An In atom (neighbours O at 2.01, 2.02, 2.16 and 2.63 Å; nearest metal Ga at 2.81 Å; 2.08 Å from the defect) at an O vacancy (charge +1; the missing O was bonded to 2 In and 1 Ga; nearest metals Ga at 1.8 Å, In at 2.1 Å, Zn at 3.3 Å, In at 3.5 Å and In at 3.7 Å) in low-density non-crystalline InGaZnO4 (mass density 4.75 g/cm³) was studied in r²SCAN (remark: a learned potential made the glass; this form is never the stable one in HSE06), where its s contribution to the local spin moment in the PAW sphere equals 0.043 electrons, its α minus β p-electron population in the atom's PAW sphere equals 0.055 electrons and its nd↑ − nd↓ in the atom's PAW sphere equals 0.013 electrons.